Computed values

compound & symmetry & case & functional & result \\
\hline
Mg2Si & Fm-3m & Nb substituting for Mg, 3.85% Nb & PBEsol+DMFT & highest long-lived on-site d-electron moment in the paramagnetic (PM) phase 1.208 μ_B; max. instantaneous d moment 2.085 μ_B \\
hexagonal MnNi$_{3}$ & P6$_{3}$/mmc, hexagonal & Co atom occupying a Mn lattice site, 1 in 6 & PBEsol+DMFT & highest long-lived on-site d-electron moment in the paramagnetic (PM) phase 3.487 μ_B; max. instantaneous d moment 3.662 μ_B \\
trigonal Sr$_{3}$Fe$_{2}$GaO$_{9}$ & P-3m1, trigonal & - & PBEsol+DMFT & highest long-lived on-site d-electron moment in the paramagnetic (PM) phase 3.353 μ_B; max. instantaneous d moment 3.566 μ_B \\
orthorhombic CaTi$_{2}$O$_{4}$ & Cmcm, orthorhombic & Na atom occupying a Ti lattice site, 25% Na & PBEsol+DMFT & highest long-lived on-site d-electron moment in the paramagnetic (PM) phase 0.088 μ_B; max. instantaneous d moment 1.265 μ_B \\
trigonal MnNiCl$_{6}$ & P-31m, trigonal & - & PBEsol+DMFT & highest long-lived on-site d-electron moment in the paramagnetic (PM) phase 3.166 μ_B; max. instantaneous d moment 3.361 μ_B \\
tetragonal PtCoNi$_{2}$Si$_{2}$ & P4mm, tetragonal & - & PBEsol+DMFT & highest long-lived on-site d-electron moment in the paramagnetic (PM) phase 0.386 μ_B; max. instantaneous d moment 1.409 μ_B; quasiparticle mass enhancement 1.528 \\
trigonal Sr$_{3}$Cu$_{2}$Fe$_{2}$As$_{4}$ & P-3m1, trigonal & neutral Cu vacancy, 33-atom cell & PBEsol+DMFT & highest long-lived on-site d-electron moment in the paramagnetic (PM) phase 2.593 μ_B; max. instantaneous d moment 2.797 μ_B \\
hexagonal Sr$_{2}$NiCuP$_{2}$ & P-6m2, hexagonal & - & PBEsol+DMFT & highest long-lived on-site d-electron moment in the paramagnetic (PM) phase 0.172 μ_B; max. instantaneous d moment 0.955 μ_B \\